formula & symmetry & theory & theoretical band gap [eV] \\
\hline
monoclinic RbAgI$_4$ & No. 12 & hybrid DFT (HSE06) & 1.96 \\